amorphous indium-gallium oxide (1:2 In:Ga), hydroxyl's O at interstitial H (charge +1) by LAK with a full core hole on r2SCAN geometries (remark: such values missed their lab check; a learned potential made the glass; some sites aren't minima in HSE06; some sites include a lasting rearrangement of the glass) → site-averaged O K-edge XANES onset energy (32 sites, 0.25 Mb cross-section criterion, 1 eV broadening, energy scale aligned with the measured ZnO peak) 533.78 eV, O K-edge onset (σ = 0.25 Mb, 1 eV broadening, calibrated to expt. ZnO peak, min. of 32 sites) 533.19 eV, max E_onset of the O K edge (32 sites, σ_abs = 0.25 Mb, broadening 1 eV, aligned to exp. ZnO peak) 534.65 eV, standard deviation (1σ) of the O K-edge absorption onset over 32 sites 0.41 eV, O K-edge onset for O bonded to 2 Ga (σ = 0.25 Mb, 1 eV broadening, calibrated to expt. ZnO peak, avg. of 7 sites) 534.20 eV, O K-edge XANES onset at 0.25 Mb (mean of the 7 sites with 2 In and 1 Ga nearest neighbours, broadened by 1 eV, energy scale aligned to the measured ZnO peak) 533.59 eV